Calculated properties

We ran LAK on r2SCAN geometries on Ga-doped Si3Ge (P-4m2, 0.521% of Si sites substituted, 1.9×10²⁰ cm⁻³) (ordered alloy host, neutral periodic dopants, site surrounded by 2 Si and 2 Ge, undoped r2SCAN lattice kept, Wyckoff site symmetry mm2, no SOC) (remark: the same calculation in HSE06 missed its lab check; another form is close in energy, and other methods may prefer it) and found that its optical effective mass of the holes is 0.338 m_e and its unscreened plasma energy is 0.876 eV.

When the etch step *AlF + *O + HF(g) + HF(g) → *AlF-F + *O-H + HF(g), where F is shared with Al (HF splitting its H-F bond over AlF and O, with a second HF as the proton's relay) on fluorinated (1-102) surface of α-Al2O3, with terminal and bridging F at 8.2 and 8.2 nm⁻² respectively (at a site with one Al that starts bonded to O at 1.83, O at 1.85, O at 1.88, O at 1.94, O at 2.00 and F at 1.93 Å, 1.22 nm² cell) is calculated with r2SCAN+rVV10 (remark: the surface is metastable, as it has a lower form), the highest occupied level of the slab (before the step, relative to vacuum) is -11.29 eV and the lowest unoccupied level of the slab (before the step, relative to vacuum) is -5.05 eV.